Calculated properties

DFT-PBEsol run on α-cristobalite SiO2(101) with 4.9 single silanols per nm², band of the O-H stretch of OH bonded to Si (mixed with the O-H stretch of weakly hydrogen-bonded OH bonded to Si; one mode per cell) at the reacting site after the step O-SiMe3* + AlMe3 → O-AlMe2* + SiMe4 (earlier: SiMe3(NMe2) binds at O-H and loses NMe2 as HNMe2), 1.6 nm² cell (remark: the product may have lower forms) finished: average interatomic distance in the bonds that stretch = 0.976 angstrom